With r²SCAN, we obtain for a single aluminum impurity atom in AlB2-type MnB<sub>2</sub> (remark: it replaces Mn) a solution energy referenced to the solute chemical potential at saturation of 0.87 eV and a ΔV on adding the solute of 2.1 Å³ per solute atom.
Calculations on the (20-1) surface of MnCr2Se6 (space group C2/m) (ending in 3 Se over MnCr2) with r2SCAN+rVV10 yield an E<sub>vac</sub> − E<sub>F</sub> of 5.96 eV.
Calculations on RbBaPS<sub>4</sub>(100) (space group Pnma, No. 62) (terminated by RbS<sub>2</sub> over Ba) with r2SCAN+rVV10 yield a vertical relaxation of surface rubidium (negative towards the centre of the slab) of -0.29 Å and a vertical relaxation of surface sulfur (negative towards the centre of the slab) of 0.02 Å.
Calculations on a Ga-for-Al substitution next to a Zr-for-Al substitution in wurtzite AlN with PBE0 yield a (1+/0) CTL above the VBM of 5.00 eV and a (0/1-) CTL above the VBM of 5.67 eV.
With r²SCAN, we obtain for the (01-12) surface plane of calcium palladium oxide (Ca<sub>4</sub>PdO<sub>6</sub>) (space group R-3c, No. 167) (terminated by half a plane of Ca over O, from the bulk band edges) an IP of 2.81 eV.
Calculations on an Al antisite on the Si site in CaAl<sub>2</sub>SiO<sub>6</sub> (space group Cc, No. 9) with HSE06 (remark: further charges may be stable) yield a (0/1-) CTL above the VBM of 0.98 eV and a (0/1-) CTL below the CBM of 5.66 eV.
With r2SCAN with HSE06 band edges, we obtain for a N-for-O substitution in strontium lanthanum gallium oxide (Sr<sub>2</sub>LaGaO<sub>5</sub>) (space group Fmmm, No. 69) (lattice site 16m, reduced coordinates (0, 0.15, 0.15)) a (3+/2+) CTL above the VBM of 0.60 eV and a (3+/2+) CTL below the CBM of 4.39 eV.
Calculations on an O antisite on the P site in Sr<sub>3</sub>(BO<sub>3</sub>)P (space group P6<sub>3</sub>/mmc, No. 194) with r2SCAN with HSE06 band edges yield a ZPL for capture of a valence-band hole (initial charge state 0) of 1.70 eV, a relaxation energy for hole capture in charge state 0 of 0.74 eV, a ⟨ħω⟩ (h⁺ capture, initial q = 0) of 36 meV, a lower bound on the Huang–Rhys factor S for hole capture in charge state 0 of 20.7, a classical barrier for nonradiative hole capture in charge state 0 of 0.31 eV and a photoluminescence peak energy for radiative recombination of a valence-band hole with the defect in charge state 0 of 0.96 eV.
Calculations on α'-Sr<sub>2</sub>SiO<sub>4</sub>(001) (space group Pnma, No. 62) (terminated by Sr over 2 O, from the bulk band edges) with HSE06 yield an IP of 5.24 eV.
Calculations on a substitutionally disordered alloy of W<sub>x</sub>Sn<sub>1−x</sub>S<sub>2</sub> (x = 0.641) (space group R3m, No. 160) with r2SCAN+rVV10 (remark: The semilocal gap was 0.05 eV narrower at other k-points than at the end members' valleys, so the gap is too wide by about that) yield an avg. NN spacing (W–S) of 2.43 Å and an avg. NN spacing (Sn–S) of 2.60 Å.
Calculations on CuMnCrO4 (space group Imma) with r²SCAN yield a shortest Mn–O bond length of 1.92 Å, a shortest Cr–O bond length of 1.98 Å and a shortest Cu–O bond length of 1.98 Å.
With r2SCAN+rVV10, we obtain for C<sub>10</sub>H<sub>12</sub>Br<sub>4</sub>N<sub>2</sub>Pb(111) (space group C2/m, No. 12) (terminated by Br over Br and 2 H) an empty surface state depth below E<sub>C</sub> of 0.13 eV and a mean tensile surface stress (τ<sub>11</sub> + τ<sub>22</sub>)/2 of 0.1 N/m.